DFT results

Task: estimate the rev-vdW-DF2//r²SCAN+rVV10 result for the reaction O-H* + Hf(MeCp)2Me(OMe) → O-Hf(MeCp)2Me* + MeOH (Hf(MeCp)2Me(OMe) = methoxo(methyl)bis(methylcyclopentadienyl)hafnium) at a full inhibitor layer of butylphosphonic acid (bound by BuPO3H2 + OH* → PC4H10O3* + H2O; 3.4 per nm²) on amorphous SiO2 film surface with an areal OH density of 4.1/nm² (in-plane cell area 1.45 nm²) (remark: not checked against measurements; one patch of a glass that a learned potential made; the separated products may be too high; the slab has a lower form).
Answer: overall energy change of reaction from isolated reactants to isolated products 2.50 eV

Q: What does DFT-PBEsol give for Rh2MoO6 in P4_2/mnm (r2SCAN-optimized geometry) (remark: it has a gap, or nearly one, in some functional, so may be no metal)?
A: The Sharvin conductance per unit area through the (001) plane is 0.270 ×10¹⁵ S/m², the Sharvin conductance per unit area through the (100) plane is 0.290 ×10¹⁵ S/m², the Sharvin conductance per unit area through the (110) plane is 0.296 ×10¹⁵ S/m², the Sharvin conductance per unit area through the (101) plane is 0.299 ×10¹⁵ S/m² and the Sharvin conductance per unit area through the (111) plane is 0.299 ×10¹⁵ S/m².

Task: estimate the rev-vdW-DF2 result for the band of the La-F stretch of F bonded to three La (one mode per cell) on fluorinated hexagonal La2O3(0001), with 15.0 F per nm² (1.2 nm² per periodic cell) (remark: one of several forms of this termination).
Answer: average length of the stretching bonds 2.426 Å

Q: What does B3LYP-D4/C-PCM give for H2O2-induced Ge–Ge bond oxidation in a GeH(GeH3)F-GeH3 cluster modeling elemental Ge under aqueous conditions (explicit solvation by 3 extra waters, 1 molar etchant, oxidation in more than one elementary step) (remark: this method missed its lab check; ωB97M-V's barriers for Ge and SiGe are far above those from measured etch rates)?
A: The Gibbs free energy increase at 25 °C between the two points that define the ωB97M-V barrier is 117.8 kJ/mol.

Task: estimate the ωB97M-V//r²SCAN+rVV10 result for the reaction O-[C3H9Si]* + HfCl4 → O-HfCl3* + [C3H9Si]Cl at a full inhibitor layer of (dimethylamino)trimethylsilane (bound by SiMe3(NMe2) + H* → SiC3H9* + C2H7N; 3.9 per nm²) on amorphous Ta2O5 with 4.7 OH per nm² (1.27 nm² cell) (remark: not checked against measurements; one patch of a glass that a learned potential made; the slab has a lower form).
Answer: E(adsorbed products) − E(separated reactants) 0.49 eV and overall energy change of reaction from isolated reactants to isolated products 0.13 eV

Q: What does PBEsol + Landauer transport give for the sulfur-containing Σ = 7 (321)[-111] symmetrical tilt boundary in face-centred cubic Ir (substitutional solute on the Ir site, 1.21 atoms nm⁻²) (remark: the same calculation in r2SCAN missed its lab check on pure metals' clean boundaries; may not be converged)?
A: The solute-induced increase in specific grain boundary resistance is 0.010 fΩ m², the ASR (area-specific resistance) is 0.733 fΩ m², the ⟨R⟩, average electron reflection probability is 59.7 % and the area-normalized Landauer conductance is 0.8142 ×10¹⁵ S/m².

Q: What does r²SCAN+rVV10 give for a Ru atom (bonded to 7 C, and to 3 Mo of the surface) of intact adsorbed (benzene)(1,3-cyclohexadiene)ruthenium on Mo(110) (clean surface) (surface coverage 0.89 nm⁻²) (remark: partly dissociated, with a bond stretched by over 18%)?
A: The minimum bond distance r_min(Ru–C) is 2.12 Å, the maximum bond distance r_max(Ru–C) is 2.41 Å, the shortest Ru–Mo bond length to the surface is 2.61 Å, the maximum Ru–Mo bond distance to the substrate is 3.03 Å and the vertical distance above the highest heavy atom of the adsorbate-free surface is 2.2 Å.

Q: What does r²SCAN+rVV10 give for the reaction Si-H + H2S → Si-SH + H2 of one molecule with one Si-H bond in a-SiN:H ([H] = 20 at.%, cell composition Si44N62H26) (at one Si–H bond of length 1.48 Å chosen for a low saddle-point energy, with nearest neighbours 1 H and 3 N for the attacked atom and 1 Si for the leaving atom) (remark: this method missed its lab check on reaction energies; the glass is a bond-switching model; other bonds change too)?
A: The ΔE_r (free gas + empty glass → reacted glass + free gaseous byproduct, < 0 if favorable) is -0.55 eV.

Task: estimate the DFT (r2SCAN) result for TiSi2 (Strukturbericht C54), (131) twin boundary, Ru on Si site (A = 0.73 nm² per solute, unit cell set with c > b > a) (remark: not checked against measurements).
Answer: solute-induced change in the work of separation per solute atom in the Rice-Wang model, solute staying where cleavage leaves it (negative = embrittling) 0.60 eV, change in work of separation per area, solute retained at the site exposed by cleavage 0.13 J/m2 and surface segregation energy from a substitutional site in bulk TiSi2, solute left at its as-cleaved site (negative if bound) -0.84 eV

Q: What does B2GP-PLYP-D3(BJ)//ωB97X-D3(BJ) give for the gas-phase dissociative ionization e⁻ + ZrMe(OMe) → ZrMe⁺ + OCH3 + 2 e⁻ (remark: not checked against measurements; a ground state's spin is unsure)?
A: The thermodynamic threshold (T = 0 K) is 11.18 eV.

Task: estimate the harmonic transition-state theory on optB88-vdW//rev-vdW-DF2 result for CHOH* → COH* + H* on Rh(111) (remark: the same calculation in rev-vdW-DF2 missed its lab check on barriers).
Answer: decadic logarithm of the forward rate coefficient in s⁻¹ at 200 °C 12.2, decadic logarithm of the forward rate coefficient in s⁻¹ at 300 °C 12.3, decadic logarithm of the forward rate coefficient in s⁻¹ at 400 °C 12.3 and log10 of the reverse reaction rate per site in s⁻¹ at unit coverages and 300 °C 4.3

Task: estimate the DFT-PBEsol result for RP-structured Sr4Ti3O10 ((001) film at +2% biaxial strain, space group Aea2, the ideal Ruddlesden-Popper cell's axes a ≤ b) (remark: the same calculation in r2SCAN+rVV10 missed its lab check; the cell is polar, so this may be a frozen ferroelectric's response; r2SCAN+rVV10 missed a lab check of how strain shifts anatase's soft mode).
Answer: soft phonon frequency for polarization along a 124 cm-1, frequency of the soft mode polarized along b 124 cm-1, soft-mode wavenumber along c 173 cm-1, relative contribution of the soft mode to the lattice dielectric constant along a 0.30, fraction of the b-axis ionic permittivity due to the soft mode 0.30 and soft-mode fraction of the ionic dielectric constant along c 0.27